DFT results

DFT (r2SCAN) gives TcMn2C in Pnma a density of 8.18 g cm⁻³, a formation energy with respect to competing phases of 86 meV per atom, an E_coh of 5.08 eV atom⁻¹ and a density of states at the Fermi level of 0.44 per eV per atom.
DFT (r2SCAN) gives triclinic Mg₁₅AuHf₈O₃₂ in P1 a density of 5.77 g cm⁻³, a formation energy with respect to competing phases of 121 meV per atom and an E_coh of 6.16 eV atom⁻¹.